{"formula": "PdPt₂Fe", "sg": "P4/mmm", "xc": "hybrid DFT (HSE06)", "remark": "not the ground state", "calculated E_gap [eV]": 0.0}
{"formula": "AlInPd₂", "sg": "P4/mmm", "xc": "mBEEF", "average DOS within approximately ±0.2 eV of the Fermi level [states/eV per atom]": 0.310}
{"formula": "Tl₂VF₄", "sg": "I4/mmm", "xc": "MACE-MPA-0 (machine-learned potential)", "remark": "doubtful: it relaxed to a cell whose proportions differ from the given one's by over 8%", "lowest zone-center optical phonon frequency (negative if imaginary) [1/cm]": 26.93}
{"formula": "Sc₄AsP₂Te", "sg": "Cmmm", "xc": "PET-OMat-S (machine-learned potential)", "E_f [eV atom⁻¹]": -1.4}